Calculated properties

| Compound | Functional | Remark | Thermochemical threshold energy at 0 K [eV] |
|---|---|---|---|
| the gas-phase dissociative ionization e⁻ + AuI2 → AuI + I⁺ + 2 e⁻ | B2GP-PLYP-D3(BJ)//ωB97X-D3(BJ) | not checked against measurements | 12.23 |
| gas-phase ion-pair dissociation e⁻ + GeFCl → GeCl⁺ + F⁻ + e⁻ | B2GP-PLYP-D3(BJ)//ωB97X-D3(BJ) | not checked against measurements | 9.40 |